Computed values

Within RPBE//r2SCAN+rVV10, the removal of one surface atom as GeH2(g) on initially bare Si0.5Ge0.5(100)-p(2×2) with buckled dimers after adsorption of 9.8 H per nm² (cell area 1.23 nm²) (remark: not checked against measurements; a rebuilt layer, which a real surface needn't reach; an upper bound; one random arrangement of the alloy) is found to have a removal energy of the most easily removed site found, with surface species providing any ligands of 2.73 eV.
Within r2SCAN+rVV10, the removal of one surface atom as GeCl(g) on Ge(111):H, one H on each top Ge atom, after substituting Cl for 7.2 H per nm² (cell area 1.25 nm²) (remark: not checked against measurements; an upper bound) is found to have a removal energy of the most easily removed site found, with surface species providing any ligands of 4.72 eV.
Within HSE06//r2SCAN+rVV10, the removal of one surface atom as SiF3(g) on 14.9 F/nm² adsorbed on the initially bare 4H-SiC (11-20) surface (cell area 1.07 nm²) (remark: not checked against measurements; a rebuilt layer, which a real surface needn't reach; an upper bound) is found to have a removal energy of the most easily removed site found, with surface species providing any ligands of 2.98 eV.
The removal of one surface atom as IrO3(g) on clean Ir(100) surface after uptake of 20.4 O atoms/nm² (cell area 1.18 nm²) was studied in rev-vdW-DF2//r2SCAN+rVV10 (remark: not checked against measurements; a rebuilt layer, which a real surface needn't reach; an upper bound; r2SCAN+rVV10's magnetism here may be an artefact; this coverage is unstable against its neighbours, or a lower structure was missed), where its removal energy of the most easily removed site found, with surface species providing any ligands equals 4.48 eV.